| Compound | Space group | System | measured | Theory | Remark | Formation energy [eV] |
|---|---|---|---|---|---|---|
| InCu7O4 | C2/m, No. 12 | V_Cu^0 defect (site 4 of 4), 24-atom cell, from the pure elements | - | AM05 | doubtful: it includes the strain energy of another functional's geometry | 0.3 |
| W2MoC3 | P-6m2, No. 187 | V_C^0 defect (next to 3 Mo and 3 W), 24-atom cell, from the pure elements | - | PBE | - | 2.6 |
| ordered InP0.25As0.75 | R3m, No. 160 | V_As^0 defect (site 3 of 3), 32-atom cell, from the pure elements | - | PET-OMat-S (machine-learned potential) | - | 2.1 |
| TiW7 | P2/m, No. 10 | Ti_W^0 defect (site 2 of 4), 32-atom cell, Ti-rich | - | PBE | - | 0.0 |
| bcc Li | - | V_Li^0 defect, 54-atom cell, from the pure elements | Li (Im-3m): vacancy formation energy = 0.48 eV (high end of differing experimental values) | MEAM (force field) | - | 0.5 |
| Sn2Ge2SSe3 | R3m | neutral S-on-Sn antisite (next to 3 Se), 32-atom cell, from the pure elements | - | PBE | - | 1.8 |
| NbSeTe | P-6m2 | neutral O interstitial, 24-atom cell, from the pure elements | - | PBE+D3(BJ) | - | -2.2 |
| InGa2Bi3 | P3m1, No. 156 | V_In^0 defect, 24-atom cell, from the pure elements | - | SevenNet-l3i5 (machine-learned potential) | - | 0.7 |